## CsZnAs [C2/m]
mBJ results
electron effective mass m*: 0.31 m0

## ordered In0.75Ga0.25Se0.25S0.75 [Pm]
PBEsol results
remark: doubtful: it relaxed to a cell whose proportions differ from the given one's by over 8%
electron effective mass m*: 0.23 m0